DFT results

formula; symmetry; functional; orbital-resolved DOS at EF for Cu 3d (eV⁻¹ per Cu atom); orbital-resolved DOS at EF for Al 3p (eV⁻¹ per Al atom)
Al1 Cu6; R3̄; DFT (r2SCAN); 0.11; 0.44